Within r2SCAN meta-GGA, delafossite LaCuO2 (space group R-3m) is found to have a crystallographic density Dx of 5.38 g/cm^3, an energy relative to the most stable decomposition products of 19 meV per atom and a cohesion energy of 5.87 eV per atom.

Within DFT (PBE), AlBa3Se4F (space group I4/mcm) is found to have a crystallographic density Dx of 4.94 g/cm^3, an energy relative to the most stable decomposition products of 99 meV per atom and a cohesion energy of 4.31 eV per atom.